Simulation summary

Calculations on Mg2TiPt3 (P4/mmm) with r2SCAN yield a volume of 15 Å3/atom.
Calculations on Cr3CoRh4 (I4/mmm) with r2SCAN yield a volume of 13 Å3/atom.
Calculations on Sr2AgSn8 (P4/mmm) with r2SCAN yield a volume of 28 Å3/atom.
Calculations on Hf6ZnSb2 (hafnium zinc antimonide) (No. 189) with r2SCAN yield a volume of 21 Å3/atom.